Calculated properties

[PBE] Al3NAs2 (100) in I-4m2, #119, 7.5 Å thick film: electron affinity = 4.22 eV